DFT results

- tetragonal CaCuNiP₂ (I-4m2, #119): DFT-r2SCAN interband ε2 (0.5 eV) 13, interband ε2 (0.75 eV) 10, interband ε2 (1 eV) 7.3, interband ε2 (1.25 eV) 9.3, interband ε2 (1.5 eV) 25, interband ε2 (2 eV) 10
- Sc2Ni3Si5 (Cmc21): DFT-r2SCAN interband ε2 (3 eV) 18, interband ε2 (5 eV) 12
- monoclinic CrK₂ScSe₄ (P2/m, #10): r2SCAN+rVV10 volume 24.4 Å³/atom
- cubic C₁₀Cs (Im-3, #204): DFT-r2SCAN nearest neighbours (C–C) 1.42 Å, nearest neighbours (Cs–C) 3.43 Å
- monoclinic Au₅Cu₂ (C2/c, #15): DFT-r2SCAN volume 16.0 Å³/atom
- monoclinic Br₄CaPb (P2/m, #10): r2SCAN+rVV10 formation energy -1.66 eV/atom
- tetragonal F₄PbSr (P4/mmm, #123): DFT-r2SCAN electron density of states mass 0.51 m_e, effective density of conduction states at 300 K 9.2e+18 per cm³, distance to the next conduction band 2.79 eV, hole mass 3.5 m_e, hole density of states mass 8.3 m_e, effective density of valence states at 300 K 6e+20 per cm³
- rhombohedral Al₈Hf₃Nb (R3m, #160): DFT-r2SCAN states at the Fermi level 0.43 per eV per atom
- monoclinic CdNpO₆Pb₂ (P2₁/c, #14): r2SCAN+U electrons per atom (filled shells, Pb 6s) 1.8, band centre from the valence band top (filled shells, Pb 6s) -5.46 eV, electrons per atom (filled shells, Pb 6p) 0.9, band centre from the valence band top (filled shells, Pb 6p) -2.95 eV, electrons per atom (filled shells, Cd 4d) 9.9, band centre from the valence band top (filled shells, Cd 4d) -6.65 eV
- trigonal MgN₆Re₂Sr₃ (P-3m1, #164): DFT-r2SCAN field gradient Vzz (Mg) -0.64 ×10²¹ V/m², field gradient's asymmetry (Mg) 0.00, quadrupole coupling size (Mg) 3.08 MHz, highest NQR line (Mg) 0.925 MHz, field gradient Vzz (Re) 42.1 ×10²¹ V/m², field gradient's asymmetry (Re) 0.00
- tetragonal CaCe₂Se₄ (I-42d, #122): r2SCAN+rVV10 electron density of states mass 26 m_e, effective density of conduction states at 300 K 3.4e+21 per cm³, distance to the next conduction band of its spin 0.00 eV, hole density of states mass 26 m_e, effective density of valence states at 300 K 3.4e+21 per cm³, distance to the next valence band of its spin 0.00 eV
- orthorhombic Au₂In₃Pd₂ (Cmmm, #65): DFT-r2SCAN calculated band gap with spin-orbit coupling 0.00 eV